Calculated properties

[SevenNet-l3i5 (machine-learned potential)] Ti2MnFe (space group P4/mmm): elastic stiffness coefficient c44 = 39.11 GPa, VRH Poisson's ratio = 0.393, polycrystalline longitudinal sound velocity = 6.723 km s⁻¹, polycrystalline transverse sound velocity = 2.819 km s⁻¹, θ_D^el = 402.9 K
[r2SCAN meta-GGA] NbTaO5 (space group P2/m): E_form = -3.00 eV per atom